* Pb12Ti11MoO35F (P4mm): r²SCAN largest atomic moment 1.44 μB, magnetisation 0.00 T, lead of parallel spins over the best other order -9 meV per magnetic atom
* Nb6Sc10C15 (Im-3m, cubic), H in an interstitial position: r²SCAN binding energy of one added H atom 1.49 eV, volume that one added H atom takes up -1.1 Å³, change of the cell's net moment with one H atom added -0.62 μB
* Al6Ru (Cmcm, orthorhombic): r²SCAN density 4.02 g/cm³, energy above competing phases 0 meV/atom, cohesive energy 4.32 eV/atom, states at Fermi level 0.27 per eV per atom
* TaWC2 (R-3m): r²SCAN volume 10.7 Å³ per atom
* Sc3V6C8 (P31m), (2-1-11) surface: r²SCAN surface energy 2.10 J/m²
* Pa3Pt (P42/mcm): r²SCAN volume 23.3 Å³ per atom
* TaCu2AgTe2S2 (P222, orthorhombic): r²SCAN bulk modulus 32 GPa
* AlPtTa (F-43m, cubic): r²SCAN volume 18.3 Å³ per atom
* Ce2Y2UO10 (R-3m), element: O: r²SCAN energy of a vacancy of O in a face 2.73 eV
* GaPt2Er (20-23) surface (P63/mmc, hexagonal): r²SCAN surface energy 1.49 J/m²
* TlNbO4 (P2/c), neutral O vacancy: r²SCAN change of the net moment by a vacancy 0.00 μB
* Sc3Ti3C5 (Cm): GGA-PBEsol volume 12.3 Å³ per atom
* Nb3Th2AgO12 (C2/c, monoclinic): r²SCAN shear modulus 41 GPa, Young's modulus 109 GPa
* SrTlBr2Cl (Cmcm, orthorhombic): r2SCAN+rVV10 bulk modulus 24 GPa
* potassium tetrasilicate (P-421m, tetragonal): HSE calculated band gap 5.91 eV
* GaIr2 (001) surface (P2/m, monoclinic): r²SCAN surface energy 1.66 J/m²
* Bi2SnMg (116) surface (I-42d, tetragonal): r2SCAN+rVV10 surface energy 0.50 J/m²
* BaInGeF (P4/nmm), (100) surface: r2SCAN+rVV10 work function 3.24 eV
* CdSr4Cl10 (I4/m, tetragonal): r2SCAN+rVV10 density 3.37 g/cm³, energy above competing phases 62 meV/atom, cohesive energy 4.05 eV/atom
* InFeZn2O5 (P63/mmc, hexagonal): HSE calculated band gap 2.93 eV
* Rh2Os3Ni3Ta4 (Pm, monoclinic): r²SCAN magnetic moment 0.00 μB per atom
* alpha-PbO2-type tin dioxide (010) surface (Pbcn, orthorhombic): r2SCAN+rVV10 surface energy 1.85 J/m²
* SnRu3Zr4La (001) surface (P4/nmm, tetragonal): GGA-PBEsol surface energy 0.55 J/m²
* PbSbF7 (P21, monoclinic): r²SCAN formation energy -2.55 eV per atom
* Ta3BeB5 (R32), interstitial H: r²SCAN binding energy of one added H atom -2.06 eV, volume that one added H atom takes up 2.7 Å³, change of the cell's net moment with one H atom added 0.00 μB
* Ti2Sc2Mg2O9 (P-3c1, trigonal): HSE calculated least direct gap 5.04 eV, density 3.89 g/cm³
* CuCsTe (P4/nmm, tetragonal): HSE06+D3 magnetic moment 0.00 μB per atom
* Cu3BaSi4O12 (C2/m, monoclinic): r2SCAN+U (remark: the magnetic order is undecided) largest atomic moment 0.70 μB, magnetisation 0.15 T, lead of parallel spins over the best other order 0.0 meV per magnetic atom
* Sc11Ge10 (I4/mmm): r²SCAN elongation of the equilibrium shape 1, flatness of the equilibrium shape 1.12, share of the equilibrium shape on its main form of face 23 %, mean surface energy of the equilibrium shape 1.26 J/m², formation energy of a 5 nm particle -0.704 eV per atom, sphericity of the equilibrium shape 0.98
* PtGe2O6 (Pbcn): r²SCAN magnetic moment 0.00 μB per atom
* Nb4Si3P5 (P-42m, tetragonal): r²SCAN density 5.59 g/cm³, energy above competing phases 53 meV/atom, cohesive energy 5.43 eV/atom, states at Fermi level 0.21 per eV per atom
* BiAlNb6 (P4/nmm, tetragonal): r²SCAN mean surface energy of the equilibrium shape 0.29 J/m², share of the equilibrium shape on its main form of face 89 %, flatness of the equilibrium shape 14.83, elongation of the equilibrium shape 1, sphericity of the equilibrium shape 0.36